Calculated properties

Crystal  Space group  expt.  Method  Formation enthalpy [eV atom⁻¹]
Sc3Co2In  P4/mmm  -  r2SCAN meta-GGA  -0.41
ScRhAl2  Pnma  -  r2SCAN meta-GGA  -0.87
TlBa2LaF8  I-4m2  -  r2SCAN meta-GGA  -3.89
CrCo2Zn2  I4/mmm  -  r2SCAN meta-GGA  0.07
Ti8MnGe2  Immm  -  r2SCAN meta-GGA  -0.31
Ra2LuPuO6  Fm-3m  -  r2SCAN meta-GGA  -3.31
Sc2CoPt  P4/mmm  -  r2SCAN meta-GGA  -0.85
CaIr2Al5  Immm  -  r2SCAN meta-GGA  -0.73
Na2SrVCl6  R3  -  r2SCAN+U+rVV10  -2.12
SnTa3(PO4)6  R3  -  r2SCAN meta-GGA  -2.57
Mg4Au2Sn  R-3m  -  r2SCAN meta-GGA  -0.39
CuFeCl4  P-42c  -  r2SCAN+U+rVV10  -0.90
K8BaTe6  I-42m  -  r2SCAN+rVV10  -1.27
FePoBr6  P-1  -  r2SCAN+U+rVV10  -0.60
C17H16N4  Pc  -  r2SCAN+rVV10  0.05
KNaAl2O(AsO4)2  Pnma  -  r2SCAN meta-GGA  -2.25
La7Ga3  P63mc  -  r2SCAN meta-GGA  -0.42
RhPd3Pt4  Immm  -  r2SCAN meta-GGA  0.03
LaTi(PO4)2  C2  -  r2SCAN+U  -3.11
CsHg3F9  P6/mmm  -  r2SCAN meta-GGA  -1.62
Ba3Mg2Bi2Sb2  C2/m  -  r2SCAN+rVV10  -0.99
Sc2V4Ga3C3  C2/c  -  r2SCAN meta-GGA  -0.69
NaH2F3  Pnma  NaH2F3 (phase not stated): formation enthalpy -295.2 kcal/mol (single crystal, 298 K)  r2SCAN meta-GGA  -2.16
Rb4DyHo3Se8  R-3m  -  r2SCAN+rVV10  -2.04
Ba5Fe3W2O15  C2/m  -  r2SCAN+U  -2.62
Ag5Se2F  Cm  -  r2SCAN meta-GGA  -0.35
C15H7BBr4F2N2  C2/c  -  r2SCAN+rVV10  -0.21
Yb2Ru3RhSi4  P-4m2  -  r2SCAN meta-GGA  -0.94
Rb2ThBr4F2  C2/m  -  r2SCAN+rVV10  -2.63
K3Pm2DySe6  C2/m  -  r2SCAN+rVV10  -2.05
Ca5Mg4Zn  P4/mmm  -  r2SCAN meta-GGA  -0.10
La4In5S13  Pbam  -  r2SCAN meta-GGA  -1.54